First-principles data

At the PBEsol level, CuAu-ordered In0.5Ga0.5Sb ((001) plane strained biaxially by -1%) shows a lowest ω_opt(Γ) (< 0 if imaginary) of 40.43 cm⁻¹.
According to PBEsol, W8CoNiSi2 [P422] has an E_form of -0.1 eV/atom.
According to PBE, cubic double perovskite strontium chromium rhenium oxide ((001) plane strained biaxially by -0.5%) (remark: doubtful) has a DOS near EF (about ±0.2 eV) of 0.252 states/eV per atom, a near-EF spin polarization of -99.92 %, a largest on-site spin moment of 2.318 μB, a strain energy Es of 0.706 meV atom⁻¹ and a mean in-plane stress (negative in compression) of -1.629 GPa.
At the r2SCAN level, monoclinic ordered In0.6Al0.4As [Cm, no. 8] ((001) plane strained biaxially by +0.75%) shows a strain energy Es of 0.972 meV atom⁻¹ and a mean in-plane stress (negative in compression) of 0.814 GPa.